With hybrid DFT (HSE06), we obtain for Cd on Si's site in alpha-quartz SiO2 (P3221) (net spin 1 μB at charge -1 and 0 μB at charge -2) (remark: such values missed their lab check) a lattice relaxation energy in charge state -1, starting from the relaxed structure of charge state -2 of 0.81 eV, a Huang–Rhys factor in charge state -1, starting from the geometry of charge state -2 of 32, an effective phonon energy ħΩ in charge state -1, along the -1/-2 configuration coordinate of 16 meV, a lattice relaxation energy in charge state -2, starting from the relaxed structure of charge state -1 of 1.69 eV, a Huang–Rhys factor in charge state -2, starting from the geometry of charge state -1 of 67 and an effective phonon energy ħΩ in charge state -2, along the -1/-2 configuration coordinate of 21 meV.

Calculations on Fe on Si's site in beta-Si3N4 (P63/m) (net spin 4 μB at charge 0 and 5 μB at charge -1) with DFT (r2SCAN) (remark: the spin is unsure; may be a broken-symmetry spin state; from an extrapolated curve; such values missed their lab check) yield a lattice relaxation energy in charge state 0, starting from the relaxed structure of charge state -1 of 0.57 eV and a Huang–Rhys factor in charge state 0, starting from the geometry of charge state -1 of 6.7.

Calculations on a Se_O center in monoclinic hafnia (P2_1/c) (O site surrounded by 3 Hf atoms averaging 2.08 Å away, m_tot(q = +1) = 1 μB, m_tot(q = 0) = 0 μB) with hybrid DFT (HSE06) (remark: it has rearranged away from the named sites; one charge is never the lowest (negative U); such values missed their lab check) yield a lattice relaxation energy in charge state +1, starting from the relaxed structure of charge state 0 of 1.01 eV, a Huang–Rhys factor in charge state +1, starting from the geometry of charge state 0 of 32, an effective phonon energy ħΩ in charge state +1, along the +1/0 configuration coordinate of 25 meV, a lattice relaxation energy in charge state 0, starting from the relaxed structure of charge state +1 of 1.25 eV, a Huang–Rhys factor in charge state 0, starting from the geometry of charge state +1 of 38 and an effective phonon energy ħΩ in charge state 0, along the +1/0 configuration coordinate of 28 meV.

Calculations on a Mn_Si center in 4H-silicon carbide (at a hexagonal (h) Si lattice site, total spin moment 2 μB in the +1 charge state and 3 μB in the 0 charge state) with hybrid DFT (HSE06) (remark: such values missed their lab check) yield a lattice relaxation energy in charge state +1, starting from the relaxed structure of charge state 0 of 0.36 eV, a Huang–Rhys factor in charge state +1, starting from the geometry of charge state 0 of 5.2, an effective phonon energy ħΩ in charge state +1, along the +1/0 configuration coordinate of 60 meV, a lattice relaxation energy in charge state 0, starting from the relaxed structure of charge state +1 of 0.40 eV, a Huang–Rhys factor in charge state 0, starting from the geometry of charge state +1 of 5.6 and an effective phonon energy ħΩ in charge state 0, along the +1/0 configuration coordinate of 64 meV.

Calculations on V_Si-B_Si in silicon (total magnetic moment 1 μB for q = 0 and 2 μB for q = -1) with hybrid DFT (HSE06) (remark: the spin is unsure; such values missed their lab check) yield a lattice relaxation energy in charge state 0, starting from the relaxed structure of charge state -1 of 0.20 eV, a Huang–Rhys factor in charge state 0, starting from the geometry of charge state -1 of 15, an effective phonon energy ħΩ in charge state 0, along the 0/-1 configuration coordinate of 13 meV, a lattice relaxation energy in charge state -1, starting from the relaxed structure of charge state 0 of 0.26 eV, a Huang–Rhys factor in charge state -1, starting from the geometry of charge state 0 of 17 and an effective phonon energy ħΩ in charge state -1, along the 0/-1 configuration coordinate of 15 meV.

With HISS, we obtain for H_i-V_Ga in gallium(III) nitride (total magnetic moment 2 μB for q = 0 and 1 μB for q = -1) (remark: the spin is unsure; such values missed their lab check) a lattice relaxation energy in charge state 0, starting from the relaxed structure of charge state -1 of 0.71 eV, a Huang–Rhys factor in charge state 0, starting from the geometry of charge state -1 of 17, an effective phonon energy ħΩ in charge state 0, along the 0/-1 configuration coordinate of 37 meV, a lattice relaxation energy in charge state -1, starting from the relaxed structure of charge state 0 of 0.75 eV, a Huang–Rhys factor in charge state -1, starting from the geometry of charge state 0 of 17 and an effective phonon energy ħΩ in charge state -1, along the 0/-1 configuration coordinate of 39 meV.